Simulation summary

Compound; Symmetry; Case; Method; Remark; Result; experiment
MgTe; I4/mmm, no. 139; Ga substituting for Mg, +1.5% (001) epitaxial strain, dopant fraction 1/16; PBEsol; -; "cell parameter a 4.239 Å; c 5.858 Å; mean dopant-site bond length (CN = 6) 2.953 Å; relative variation of the volume per atom -0.066 %"; -
CoGa3; P4_2/mnm, no. 136; (100) slab, t_film = 15.7 Å; MACE-MPA-0 (machine-learned potential); -; surface energy per unit area 1.4 J/m²; -
MgZn2-type Re2Zr; -; neutral missing Zr atom, supercell of 36 atoms, under rhenium-rich conditions; r2SCAN; -; energy of formation 3.3 eV; -
ZnGeN2; R3m; -; PBE; -; elastic constant C44 67.84 GPa; -
Mn2CoNiAl2Si2; P-4m2; -; PET-OMat-S (machine-learned potential); -; ΔH_mix relative to MnCoAlSi (F-43m) and MnNiAlSi (F-43m) -11.33 meV/atom; -
ordered W0.6Mo0.4; Fmmm, no. 69; (010) slab, t_film = 6.7 Å; PBEsol; -; "mean nearest-neighbour (NN) spacing 2.659 Å; slab thickness between the outermost nuclei 4.314 Å; smallest interatomic separation 2.648 Å"; -
2H-S2Sn; -; neutral S self-interstitial, biaxially strained by +1% in the (0001) plane, supercell of 27 atoms, tin-rich; SevenNet-0+D3(BJ) (machine-learned potential); -; energy of formation 1.6 eV; -
Au; Fm-3m; (110) surface, 13.3 Å film; PBE; -; work function φ 5.0 eV; work function = 5.2 eV (fcc, single crystal, (110) face)
HfTiS2Se2; Pm; sheet, 2 layers; PBE+D3(BJ); -; cleavage energy 0.5 J/m²; -
ZrSSe; Imma; (110) surface, 5.3 Å film; RPBE; doubtful: it includes the strain energy of another functional's geometry; surface energy per unit area 0.3 J/m²; -
LuSc2F9; Cmmm; Bi substituting for Sc, 1 in 4; PBE; -; energy of substitution 7.1 eV; -
ordered InP0.25As0.75; Pmm2, no. 25; -; PET-OMAD-S (machine-learned potential); -; "VRH shear modulus G 26.59 GPa; Young's modulus E in the Hill approximation 68.82 GPa; Poisson's ratio ν_H in the Hill approximation 0.294; estimated Vickers hardness (empirical correlation) 4.015 GPa; longitudinal wave speed c_L in a polycrystal 4.110 km s⁻¹; v_t (polycrystal) 2.220 km s⁻¹"; -
CSn; P6_3mc, no. 186; vanadium substituting for Sn (site 2 of 2), 25% V doping, +0.8% biaxial strain in the (0001) plane; PBEsol; -; "cell parameter a 3.585 Å; c 11.00 Å; mean dopant-site bond length (CN = 4) 2.057 Å; relative variation of the volume per atom -5.151 %"; -
CuNi3; I4/mmm, no. 139; (100) slab, t_film = 7.1 Å; PET-OMat-S (machine-learned potential); -; surface energy per unit area 2.2 J/m²; -
Ir3O8W; Immm, no. 71; Ta substituting for Ir (site 1 of 2), 1 of 6 replaced; LDA; doubtful: it includes the strain energy of another functional's geometry; energy of substitution -5.8 eV; -
orthorhombic PtSi; Pnma, no. 62; (100) slab, t_film = 8.4 Å; PBEsol; -; near-Fermi-level density of states (DOS, window half-width ≈ 0.2 eV) 0.356 states/eV per atom; -